Simulation summary

Q: What does r2SCAN+rVV10 give for a ferroelectric Pca2_1 HfO2(111) film sandwiched between Co(0001) electrodes under short-circuit conditions (abrupt-interface single-domain slab with 6 cation planes, film lattice imposed in plane on hcp Co, zero of polarization at cubic fluorite) (remark: not checked against measurements; an electrode reconstructed)?
A: The mid-film out-of-plane polarization as a fraction of the bulk value is 105 %.

Q: What does r2SCAN+rVV10 give for a wurtzite ZnO(0001) film sandwiched between two Ag(111) electrodes under short-circuit boundary conditions (film thickness 8 cation planes, face-centered cubic silver strained in-plane to match the film, atomically sharp interfaces, single-domain state) (remark: not checked against measurements; a band edge is near the Fermi level in r2SCAN+rVV10, so carriers may spill into the film)?
A: The mid-film out-of-plane polarization as a fraction of the bulk value is 99 %.

Task: estimate the r2SCAN+rVV10 result for a shorted FeCAP made of (001)-oriented Pca21 Hf0.5Zr0.5O2 and (111)-oriented, titanium-terminated TiN electrodes (N = 8 cation planes, ordered alloy, strained rock-salt TiN fitted to the film, atomically sharp single-domain model, polarization referenced to cubic fluorite, Nb replacing the electrode metal in the plane touching the top interface, polarization directed toward the top interface) (remark: not checked against measurements).
Answer: mid-film out-of-plane polarization as a fraction of the bulk value 113 %